Computed values

TASK on r2SCAN geometries gives F-doped α-Ga2O3 (R-3c) with 4.17% of the O sites substituted (2.6×10²¹ cm⁻³) (periodic array of neutral dopants, at the undoped r2SCAN lattice, no spin-orbit coupling) (remark: the same calculation in HSE06 missed its lab check) a Fermi level position above the VBM of 6.152 eV, an optical effective mass of electrons m*_opt of 0.538 m0 and an unscreened Drude plasma energy of 2.58 eV.
LAK on r2SCAN geometries predicts that Pmc21 MgZnO2 doped with 1.3×10^21 cm^-3 Mo on Mg sites (6.25% substitution) (ordered alloy, periodic array of neutral dopants, at the undoped r2SCAN lattice, site symmetry 1, no spin-orbit coupling) (remark: the same calculation in HSE06 missed its lab check; another form is close in energy, and other methods may prefer it) has a Fermi level position above the VBM of 3.884 eV, a blue shift of the absorption edge of 1.030 eV, an optical effective mass of electrons m*_opt of 0.569 m0 and an unscreened Drude plasma energy of 1.79 eV.